Compound	System	Functional	Product-state bond length of the newly formed As–Si bond [Å]	Product-state bond length of the newly formed H–Si bond [Å]
clean Si(001)-2×1, strained by −1.5% in its plane	reaction AsH3(g) → AsH2* + H* (dissociative adsorption) at the two atoms of one dimer (bare Si and bare Si), 2.29 nm² cell	r²SCAN+rVV10	2.38	1.49